First-principles data

monoclinic In2GeSiO7 in Cm, #8, (001) biaxial strain, ε_∥ = +3.6%, ε_⊥ = 0 by HSE06@PBE => calculated E_g (direct) 3.582 eV
B1 LiCl, +1.6% equibiaxial strain in (110) by rSCAN => calculated E_g (direct) 7.015 eV [experiment: unstrained LiCl (rock salt, Fm-3m): band gap = 9.4 eV (mostly low-temperature values)]
trigonal hafnium zirconium chromium nitride HfZrCrN3 in P3m1, #156 by GGA-PBEsol (remark: not the ground state) => E_f -1.5 eV atom⁻¹
tetragonal barium palladium antimonide BaPd2Sb2 in P4/mmm, #123, in the BaPd2As2 lattice by PET-OMat-S (machine-learned potential) (remark: doubtful: it relaxed to a cell whose proportions differ from the given one's by over 8%; without LO-TO splitting) => top zone-centre optical mode 221 cm^-1
tetragonal FeYAsS in P4/nmm, #129, ferromagnetically ordered by WC => total magnetic moment per atom 0.5 Bohr magnetons per atom
Cu4BiAs3S4 in Pm, +0.8% biaxial strain in the (001) plane by RPBE+D3 (remark: doubtful: the average over energy may be far from the value at the Fermi level itself, and can even change the other way) => average DOS within approximately ±0.4 eV of the Fermi level 0.122 states/eV per atom
monoclinic Ga3AlP3As in Cm, #8, ε_[010] = +1.5%, uniaxial by GGA-PBEsol => lattice constant a 12.88 angstrom, b lattice parameter 3.949 angstrom, c 6.703 angstrom, mass per unit volume 4.001 g/cm^3, mean nearest-neighbour (NN) spacing 2.368 angstrom, shortest Ga–neighbor distance in the first coordination shell 2.348 angstrom
Ti2MoGeSi5 in Cm, on the lattice of MoW2GeSi5 by DFT-LDA => average DOS within approximately ±0.2 eV of the Fermi level 0.480 states/eV per atom
trigonal Mg6SeTe5 in P-3m1, #164 by PET-MAD-S 1.6 (machine-learned potential) (remark: without LO-TO splitting) => top zone-centre optical mode 289 cm^-1
aluminum selenide AlSe, 2D slab, in the GaSe lattice by DFT-LDA => E_vac − E_VBM 6.0 eV
monoclinic Sn2S3Se in Cm, #8, Cm configuration, 33% heteroatomic pairs by DFT-LDA (remark: doubtful: it includes the strain energy of another functional's geometry) => E_f -0.5 eV atom⁻¹
α-quartz BeF2 in P3_121, #152 by GGA-PBE => min. optical phonon freq. at Γ (imag. as negative) 85.32 cm^-1
cubic platinum antimonide PtSb2 in Pa-3, #205, in the AuSb2 lattice by GGA-PBE (remark: doubtful) => average DOS within approximately ±0.4 eV of the Fermi level 0.258 states/eV per atom
cubic cesium lithium bismuth bromide Cs2LiBiBr6 in Fm-3m, #225, ε_[111] = +0.5%, uniaxial by GGA-PBEsol => mean electronic dielectric constant ε_∞ 3.994, n_∞ (orientational average) 1.998, refractive index difference n_e − n_o -0.001
orthorhombic Ru11Rh intermetallic in Pmm2, #25 by SevenNet-l3i5 (machine-learned potential) => bulk modulus K 301 GPa
tetragonal HgClI in P-4m2, #115 by HSE06@PBE => calculated band gap 1.7 eV
trigonal GeSi3O8 in P3, #143, -1% equibiaxial strain in (0001) by GGA-PBEsol => directionally averaged hole effective mass (harmonic mean) 1.784 m_0
tetragonal Zn3SeTe2 in I-4m2, #119 by SevenNet-0 (machine-learned potential) => C44 22.72 GPa, Hill-averaged Poisson ratio 0.339, longitudinal wave velocity of the polycrystalline aggregate 3.589 km/s, polycrystalline shear wave velocity 1.773 km/s, θ_D from the mean sound velocity 196.2 K
CuAu-ordered Ga2AsSb, +1.2% equibiaxial strain in (001) by DFT-LDA (remark: without LO-TO splitting) => top zone-centre optical mode 240 cm^-1
monoclinic gadolinium tantalum oxide GdTa3O9 in P2_1/m, #11 by PBE+U => lattice constant a 5.364 angstrom, b lattice parameter 7.557 angstrom, c 8.311 angstrom, lattice angle β of the conventional cell 92.50 degrees
wurtzite InP in P6_3mc, #186, +4.5% [0001] uniaxial strain, lateral dimensions fixed by revPBE => min. optical phonon freq. at Γ (imag. as negative) 56.75 cm^-1
rhombohedral indium aluminum oxide InAlO3 in R32, #155 by HSE06@PBE => calculated band gap 4.2 eV
CdHgTe2 in Pmc21, +2.4% uniaxial strain along [100] by r²SCAN => total energy per atom referenced to zero strain 2.226 meV atom⁻¹, uniaxial stress σ (positive in tension) 0.868 GPa
monoclinic PdAg3Cu2Sn2 intermetallic in Pm, #6, +1% equibiaxial strain in (100) by GGA-PBEsol => lattice constant a 4.849 angstrom, b lattice parameter 4.591 angstrom, c 5.921 angstrom, mass per unit volume 10.01 g/cm^3, mean nearest-neighbour (NN) spacing 2.749 angstrom, shortest Pd–neighbor distance in the first coordination shell 2.691 angstrom
monoclinic vanadium platinum telluride VPtTe4 in P2/m, #10, external pressure of 4 GPa by GGA-PBEsol => average DOS within approximately ±0.2 eV of the Fermi level 0.570 states/eV per atom, spin polarisation in the vicinity of the Fermi level 42.86 %, maximum site-projected spin moment 1.450 μ_B
WVO4 in Cmmm, +2.4% uniaxial strain along [100] by r²SCAN => average DOS within approximately ±0.2 eV of the Fermi level 0.256 states/eV per atom, spin polarisation in the vicinity of the Fermi level 73.07 %, maximum site-projected spin moment 1.758 μ_B
monoclinic WSSe in Cm, #8 by PBE+D3(BJ) => directionally averaged hole effective mass (harmonic mean) 0.745 m_0
Cd2SeTe, 2D slab by rev-vdW-DF2 (remark: doubtful) => WF 5.1 eV
orthorhombic vanadium niobium oxide VNbO4 in Cmmm, #65 by GGA-PBEsol => total magnetic moment per atom 0.3 Bohr magnetons per atom
tetragonal cesium potassium magnesium selenide CsKMgSe2 in P-4m2, #115 by GGA-PBEsol (remark: without LO-TO splitting) => top zone-centre optical mode 250 cm^-1
KGeI3 in Pm-3m by GGA-PBEsol => average volume per atom 39 Å³/atom
rhombohedral strontium magnesium fluoride SrMgF4 in R-3m, #166 by GGA-PBE => calculated band gap 6.0 eV